Computed values

BEEF-vdW predicts that the (110) surface of SrAsH (P21/m) (15.8 Å film) has an electron affinity of 3.01 eV. r2SCAN predicts that a neutral vanadium-site vacancy (v_V) in a sheet of vanadyl phosphate (VPO5) (28-atom cell) (remark: doubtful) has an electron affinity of 7.71 eV. LDA predicts that the (100) surface of BiSO (I4/mmm) (7.8 Å film) has an electron affinity of 4.04 eV. r2SCAN+rVV10 predicts that a nanosheet of CrSeI (Pmmn) (1 layer) has an electron affinity of 5.33 eV. HISS gives the (010) facet of BiAgBaSe3 (P21/m) (4.3 Å film) an electron affinity of 2.80 eV. HSE06 gives the (100) facet of Ag5SrSe4 (Immm) (8.4 Å film) an electron affinity of 3.93 eV. vdW-DF gives the (11-20) facet of ordered CdS0.8Se0.2 (R-3m) (3.8 Å film) an electron affinity of 4.23 eV. r2SCAN+rVV10 gives the (010) surface of monoclinic FeAsO4 (P21/c) (12.2 Å film) (remark: not the ground state) an electron affinity of 5.68 eV. LDA gives a nanosheet of SbSeCl (R-3m) (1 layer) (remark: doubtful) an electron affinity of 5.59 eV. vdW-DF2 gives the (010) facet of ZnCd2Te3 (Cc) (20.2 Å film) an electron affinity of 4.58 eV. HSE06 gives the (100) facet of Bi2RhY (P4/nmm) (4.5 Å film) (remark: doubtful) an electron affinity of 3.96 eV. PBEsol predicts that the (100) surface of Cs2UO4 (I4/mmm) (8.7 Å film) has an electron affinity of 2.16 eV. r2SCAN gives the (100) surface of GaAs (P42/mnm) (13.8 Å film) an electron affinity of 3.98 eV. In the lab, GaAs (F-43m) shows an electron affinity of 4 eV (single crystal, (100) face, photoemission yield spectroscopy). r2SCAN gives a nanosheet of ordered Zr0.25Ti0.75Se2 an electron affinity of 5.46 eV. PBEsol gives a nanosheet of WSSe (Pmma) (2 layers) an electron affinity of 3.88 eV. r2SCAN predicts that Te at the Br position (Te_Br) (next to 2 Lu) in a sheet of ScLuS2Br2 (1 in 12) (remark: doubtful) has an electron affinity of 5.68 eV.